Simulation summary

According to optB88-vdW//r2SCAN+rVV10, tricarbonyl(1,3-cyclohexadiene)ruthenium adsorbed on a full inhibitor layer of (dimethylamino)trimethylsilane (bound by SiMe3(NMe2) + H* → SiC3H9* + C2H7N; 0.7 per nm²) on methylated amorphous SiO₂ with 2.8 Si-CH₃/nm² and 1.4 OH/nm² (model of SiOCH) (supercell area of 1.45 nm²) (remark: not checked against measurements; one patch of a glass that a learned potential made; the slab may have a lower form) has an adsorption energy for molecular (undissociated) adsorption, negative if favourable of -0.84 eV.

At the r2SCAN+rVV10 level, RuO4 adsorbed on amorphous Si3N4 with 4.3 F and 4.3 NH per nm² (1.16 nm² cell) (remark: not checked against measurements; one patch of a glass that a learned potential made; the slab has a lower form) shows an adsorption energy for molecular (undissociated) adsorption, negative if favourable of -0.58 eV.

According to optB88-vdW//r2SCAN+rVV10, bis(ethylbenzene)molybdenum adsorbed on a full inhibitor layer of aniline (bound by aniline → C6H6N* + ½ H2; 2.0 per nm²) on bare W(110) surface (supercell area of 1.48 nm²) (remark: not checked against measurements; a structure isn't fully relaxed) has an adsorption energy for molecular (undissociated) adsorption, negative if favourable of -1.30 eV.

At the r2SCAN+rVV10 level, MoO2Cl2 adsorbed on a full inhibitor layer of butylphosphonic acid (bound by BuPO3H2 + H* → PC4H10O3* + H2; 5.1 per nm²) on H-terminated Si(100)-(2×1), one H per surface dimer atom (supercell area of 1.18 nm²) (remark: not checked against measurements) shows an adsorption energy for molecular (undissociated) adsorption, negative if favourable of -0.35 eV.

At the optB88-vdW//r2SCAN+rVV10 level, MoOCl4 adsorbed on a full inhibitor layer of bis(dimethylamino)dimethylsilane (bound by SiMe2(NMe2)2 + H* → SiC4H12N* + C2H7N; 1.8 per nm²), less one molecule per cell, on amorphous Al2O3 with 7.2 OH per nm² (1.11 nm² cell) (remark: not checked against measurements; one patch of a glass that a learned potential made; the slab has a lower form) shows an adsorption energy for molecular (undissociated) adsorption, negative if favourable of -1.03 eV.

According to rev-vdW-DF2//r2SCAN+rVV10, Mo(CO)6 adsorbed on a full inhibitor layer of methanesulfonic acid (bound by MeSO3H → CH3SO3* + ½ H2; 5.9 per nm²), less one molecule per cell, on bare Mo(110) (1.54 nm² cell) (remark: not checked against measurements; the reference layer relaxed to a lower form) has an adsorption energy for molecular (undissociated) adsorption, negative if favourable of -0.39 eV.

At the rev-vdW-DF2//r2SCAN+rVV10 level, pentakis(dimethylamido)tantalum adsorbed on a full inhibitor layer of acetylacetone (enol) (bound by Hacac → C5H7O2* + ½ H2; 2.7 per nm²) on bare Cu(111) surface (supercell area of 1.48 nm²) (remark: not checked against measurements) shows an adsorption energy for molecular (undissociated) adsorption, negative if favourable of -0.57 eV.

According to rev-vdW-DF2//r2SCAN+rVV10, MoCl5 adsorbed on a full inhibitor layer of (dimethylamino)trimethylsilane (bound by SiMe3(NMe2) + H* → SiC3H9* + C2H7N; 2.8 per nm²) on Cu₂O(100) with a bridging OH density of 5.6 nm⁻², as a model of the native oxide on Cu (supercell area of 1.43 nm²) (remark: not checked against measurements; its electronic state is in doubt; the adsorbed precursor is ionized, so this holds only at about one per cell) has an adsorption energy for molecular (undissociated) adsorption, negative if favourable of -0.78 eV.

At the rev-vdW-DF2//r2SCAN+rVV10 level, HfCl4 adsorbed on a full inhibitor layer of methanethiol (bound by MeSH → CH3S* + ½ H2; 6.3 per nm²) on bare Ru(0001) surface (supercell area of 1.57 nm²) (remark: not checked against measurements; the inhibitors move aside, over an unknown barrier) shows an adsorption energy for molecular (undissociated) adsorption, negative if favourable of -0.75 eV.

According to r2SCAN+rVV10, bis(cyclopentadienyl)dimethylhafnium adsorbed on a full inhibitor layer of aniline (bound by aniline + OH* → C6H6N* + H2O; 4.2 per nm²), less one molecule per cell, on amorphous HfO₂ with 6.7 OH/nm² (supercell area of 1.19 nm²) (remark: not checked against measurements; one patch of a glass that a learned potential made) has an adsorption energy for molecular (undissociated) adsorption, negative if favourable of -0.79 eV.

At the optB88-vdW//r2SCAN+rVV10 level, tricarbonyl(trimethylenemethane)ruthenium adsorbed on a full inhibitor layer of acetic acid (bound by AcOH + OH* → C2H3O2* + H2O; 4.1 per nm²), less one molecule per cell, on amorphous TiO2 with 4.1 OH per nm² (1.46 nm² cell) (remark: not checked against measurements; one patch of a glass that a learned potential made) shows an adsorption energy for molecular (undissociated) adsorption, negative if favourable of -0.98 eV.

According to optB88-vdW//r2SCAN+rVV10, bis(cyclopentadienyl)dihydridomolybdenum adsorbed on a full inhibitor layer of bis(dimethylamino)dimethylsilane (bound by SiMe2(NMe2)2 → SiC4H12N* + C2H6N*; 1.1 per nm²) on bare TiN(100) (1.78 nm² cell) (remark: not checked against measurements; its electronic state is in doubt) has an adsorption energy for molecular (undissociated) adsorption, negative if favourable of -0.81 eV.

According to r2SCAN+rVV10, H2O adsorbed on a full inhibitor layer of butylphosphonic acid (bound by BuPO3H2 + OH* → PC4H10O3* + H2O; 4.5 per nm²) on hydroxylated m-ZrO₂(1̄11), bridging OH coverage 4.5 nm⁻² (supercell area of 1.33 nm²) (remark: this method missed its lab check on layers' densities and losses; the reference surface relaxed to a lower form) has an adsorption energy for molecular (undissociated) adsorption, negative if favourable of -0.43 eV.

At the r2SCAN+rVV10 level, H2O adsorbed on a full inhibitor layer of aniline (bound by aniline + OH* → C6H6N* + H2O; 3.6 per nm²) on wurtzite CoO(0001) with 5.7 bridging OH per nm² (a model of cobalt's native oxide) (1.40 nm² cell) (remark: this method missed its lab check on layers' densities and losses; includes a rearrangement of the surface) shows an adsorption energy for molecular (undissociated) adsorption, negative if favourable of -0.91 eV.